Simulation summary

r²SCAN+rVV10 predicts that C12H10O2 (P21/c, no. 14) has a CB effective mass me* at 18° from the a* direction of 1.1 m_e, an effective mass of electrons along the crystallographic b axis of 4.1 m_e and an effective electron mass at 18° to the c direction of 25 m_e.
r²SCAN+rVV10 predicts that CsRb2TlCl6 (R-3) has an electron effective mass in the ab plane of 1.4 m_e and an electron effective mass along the c axis of 1.5 m_e.
r2SCAN meta-GGA predicts that CaPbCr2O8 (P-3m1, no. 164) has an electron effective mass in the ab plane of 1.3 m_e and an electron effective mass along the c axis of 8.7 m_e.
r2SCAN meta-GGA gives Ba10(PO4)6S (P-3) an electron effective mass in the ab plane of 2.5 m_e and an electron effective mass along the c axis of 0.83 m_e.
r2SCAN meta-GGA gives Li6OsO6 (R-3, no. 148) an electron effective mass in the ab plane of 4.8 m_e and an electron effective mass along the c axis of 4.5 m_e.
r²SCAN+U predicts that doubly ordered perovskite NaHoNiWO6 has an effective mass of electrons along the crystallographic b axis of 4.2 m_e and a me* at 20° from [101] of 41 m_e.
r²SCAN+rVV10 predicts that C13H8Br2INO (P-1, no. 2) has an electron effective mass at 6° from the a axis of 3.3 m_e and a me* at 11° from the (010) plane normal of 13 m_e.
r²SCAN+rVV10 gives AgClF2 (P-1, no. 2) a me* at 6° from [110] of 1.5 m_e and a me* at 10° from [011] of 11 m_e.
r2SCAN meta-GGA gives BaPbGa4O8 (Imm2) an electron effective mass along the c axis of 1.4 m_e, an electron mass parallel to the a-axis of 2.0 m_e and an effective mass of electrons along the crystallographic b axis of 2.9 m_e.
r2SCAN meta-GGA gives K6Be4O(CO3)6 (R-3, no. 148) an electron effective mass in the ab plane of 0.84 m_e and an electron effective mass along the c axis of 0.76 m_e.
r²SCAN+rVV10 predicts that K3NdHo2S6 (C2/m, no. 12) has an effective mass of electrons along the crystallographic b axis of 0.50 m_e, an electron mass parallel to the a-axis of 0.50 m_e and an effective electron mass along c* of 0.72 m_e.
r2SCAN meta-GGA predicts that Na2Ti9O19 (C2/m, no. 12) has an effective mass of electrons along the crystallographic b axis of 0.72 m_e, an electron effective mass at 20° from the a axis of 11 m_e and an electron effective mass at 20° from c* of 26 m_e.
r²SCAN+U gives ScCr(BO3)2 (R-3, no. 148) an electron effective mass in the ab plane of 1.5 m_e and an electron effective mass along the c axis of 1.4 m_e.
r2SCAN meta-GGA gives CuAs2 (P21/c) a me* at 20° from [101] of 0.19 m_e and an electron mass transverse to that direction of 0.26 m_e.
r2SCAN meta-GGA gives SrYGa (Pnma, no. 62) an effective mass of electrons along the crystallographic b axis of 0.17 m_e, an electron effective mass along the c axis of 0.52 m_e and an electron mass parallel to the a-axis of 0.71 m_e.
r²SCAN+rVV10 gives Hf2ZrS6 (C2/m, no. 12) an effective mass of electrons along the crystallographic b axis of 0.37 m_e, an electron effective mass at 27° from c* of 0.51 m_e and a me* at 5° from [10−1] of 0.88 m_e.
r²SCAN+rVV10 predicts that C9H14CdKN3O10 (P-1, no. 2) has a me* at 7° from [110] of 8.2 m_e, a me* at 21° from [10−1] of 30 m_e and a me* at 14° from [1−11] of 46 m_e.
r2SCAN meta-GGA predicts that Na2RhO2F (P-3m1, no. 164) has an electron effective mass in the ab plane of 1.1 m_e.
r²SCAN+rVV10 predicts that NbAtCl3 (Immm, no. 71) has an electron effective mass along the c axis of 1.9 m_e, an effective mass of electrons along the crystallographic b axis of 4.2 m_e and an electron mass parallel to the a-axis of 5.7 m_e.
r²SCAN+rVV10 predicts that Cs2SrCl4 (Pbam) has an electron effective mass along the c axis of 0.45 m_e, an effective mass of electrons along the crystallographic b axis of 0.58 m_e and an electron mass parallel to the a-axis of 0.60 m_e.
r2SCAN meta-GGA predicts that Tl2Ba4O6(CO3) (Cm, no. 8) has an electron effective mass at 11° from the a axis of 0.63 m_e, an electron effective mass at 11° from c* of 0.66 m_e and an effective mass of electrons along the crystallographic b axis of 0.80 m_e.
r2SCAN meta-GGA predicts that SrCeCuSeS2 (Cmcm) has an electron mass parallel to the a-axis of 0.62 m_e, an effective mass of electrons along the crystallographic b axis of 1.4 m_e and an electron effective mass along the c axis of 1.4 m_e.
r²SCAN+rVV10 predicts that KNdCdCl6 (P-31c) has an electron effective mass in the ab plane of 0.95 m_e and an electron effective mass along the c axis of 12 m_e.
r²SCAN+rVV10 predicts that K2La2USe6 (C2/m, no. 12) has an electron effective mass at 9° from the a axis of 31 m_e.
r²SCAN+U gives CsGaVF6 (P312, no. 149) an electron effective mass in the ab plane of 0.58 m_e and an electron effective mass along the c axis of 0.64 m_e.
r²SCAN+rVV10 gives KPbScBr6 (P-31c, no. 163) an electron effective mass in the ab plane of 23 m_e.
r²SCAN+rVV10 predicts that C9H13N3O3 (P-1) has an effective mass of electrons along the crystallographic b axis of 2.1 m_e.
r2SCAN meta-GGA gives PbNbF7 (P21/m, no. 11) a me* along [10−1] of 3.1 m_e, an effective mass of electrons along the crystallographic b axis of 18 m_e and a me* at 19° from [101] of 20 m_e.
r2SCAN meta-GGA predicts that K2LiSbO4 (I-4, no. 82) has an electron effective mass in the ab plane of 0.58 m_e and an electron effective mass along the c axis of 0.50 m_e.
r2SCAN meta-GGA gives Cu2Al2TeSe3 (C2, no. 5) a CB effective mass me* at 12° from the a* direction of 0.17 m_e, an effective mass of electrons along the crystallographic b axis of 0.18 m_e and an effective electron mass at 12° to the c direction of 0.18 m_e.
r²SCAN+rVV10 predicts that Ag2FeSnSe4 (Pmn21, no. 31) has an electron mass parallel to the a-axis of 0.18 m_e, an electron effective mass along the c axis of 0.21 m_e and an effective mass of electrons along the crystallographic b axis of 0.42 m_e.
r²SCAN+U gives Li4FeTeO6 (C2) a me* at 3° from [101] of 0.56 m_e, an effective mass of electrons along the crystallographic b axis of 0.63 m_e and a me* at 2° from [10−1] of 0.74 m_e.